GaAlS₃ (100) surface (space group C2/m), 7.6 Å film | RPBE | ionization potential: 5.83 eV
LiLa₄CuO₈ (space group Cmmm), neutral Fᵢ defect, 28-atom cell | DFT-LDA | largest shift of a host atom: 0.361 Å
Y₂HfZrO₇ (space group Imma) | GGA-PBE (remark: doubtful) | hole mass (harmonic mean over directions): 0.810 m_e
PdCd₃ (111) surface (space group Pm3̄m), 4.8 Å film | GGA-PBEsol (remark: doubtful) | density of states within about 0.2 eV of the Fermi level: 0.352 states/eV per atom
ordered Ga₀.₂Al₀.₈As (space group Imm2), neutral Alᵢ defect, 30-atom cell, from the pure elements | GGA-PBEsol | formation energy: 3.06 eV
HfSi₂ (100) surface (space group Fddd), 5.0 Å film | GGA-PBEsol | surface energy: 2.07 J/m²
GeSiO4 (space group P21/c), Ga substituting for Si, 1 in 6 | GGA-PBE | lattice constant a: 5.216 Å | lattice constant b: 4.395 Å | lattice constant c: 5.220 Å | mean distance from the doped site to its 6 nearest neighbours: 1.960 Å | change in volume per atom: 2.517 %
ordered Ba₀.₅Sr₀.₅HfO₃ (space group Cmmm) | PBEsol+U | mean electron effective mass: 0.48 electron masses
ordered SnS₀.₅Se₁.₅ (space group Pc), 2D slab, 2 layers | HSE06@PBE | theoretical smallest direct gap: 1.558 eV
WMo5 (space group P2/m) | GGA-PBEsol | lattice constant a: 2.717 Å | lattice constant b: 4.437 Å | lattice constant c: 7.675 Å | density: 11.91 g/cm³ | mean distance to the nearest neighbour: 2.711 Å | β of the conventional cell: 90.08 °
fct FePt (110) surface, 5.7 Å film | GGA-PBEsol | largest spin moment on one atom: 3.114 μB
SbAs3Ta4O16 (space group P2) | MACE-MPA-0 (machine-learned potential) | volume: 13.9 Å³ per atom
TiSiC2 (space group R3m), neutral C-on-Ti antisite, 64-atom cell, from the pure elements | vdW-DF (remark: doubtful: it includes the strain energy of another functional's geometry) | formation energy: 3.29 eV
CdAlGaS₄ (space group C2) | r²SCAN | lattice constant a: 7.920 Å | lattice constant b: 10.14 Å | lattice constant c: 5.600 Å | density: 3.522 g/cm³ | mean distance to the nearest neighbour: 2.302 Å | mean distance from Ga to its 4 nearest neighbours: 2.286 Å
ordered SrHf₀.₅Zr₀.₅O₃ (space group P4/mcc) | GGA-PBEsol | lattice constant a: 5.726 Å | lattice constant c: 8.290 Å | density: 6.609 g/cm³ | mean distance to the nearest neighbour: 2.174 Å | mean distance from Hf to its 6 nearest neighbours: 2.068 Å
Sn₄As₃ (101̄1) surface (space group R3̄m), 3.5 Å film | r²SCAN | work function: 4.52 eV
Fe, thin film exposing the (001) face, about 8 Å thick | GGA-PBE (remark: doubtful) | density of states within about 0.2 eV of the Fermi level: 2.322 states/eV per atom
Y₂Sc₂InN₅ (space group I4/mmm), C_N defect (next to 5 Sc and 1 Y), 10% C | LAK (remark: doubtful: the moment doesn't fit the electron count, so bands are partly filled on this k-mesh) | net spin moment of the cell: 0.518 μB | largest spin moment on one atom: 0.180 μB
InAlO₃ (space group R32), neutral V_O defect (2-fold site), 40-atom cell, from the pure elements | MACE-MPA-0 (machine-learned potential) | formation energy: 5.49 eV
Ti₂CN (110) surface (space group P4/mmm), 4.3 Å film | GGA-PBE | density of states within about 0.2 eV of the Fermi level: 0.373 states/eV per atom
LaYScAlO₆ (space group R3), Ba_La defect, 1 in 4 | GGA-PBE | substitution energy: 4.09 eV
HfTaC₂ (space group R3̄m), neutral V_C defect, 28-atom cell, from the pure elements | GGA-PBEsol | formation energy: 0.94 eV
6H-ZnS (space group P6₃mc), P_S defect (site 3 of 3), 16.7% P | DFT-LDA | theoretical widest gap near the Fermi level: 0.778 eV | theoretical gap between filled and empty levels: 0.000 eV [expt.: undoped ZnS (6H, P63mc): band gap 3.84 eV]
In₃PAs₂ (space group P3m1), neutral V_In defect (next to 3 As and 1 P), 24-atom cell | GGA-PBE | mean outward shift of the defect site's first shell of neighbours: -0.254 Å | largest shift of a host atom: 0.268 Å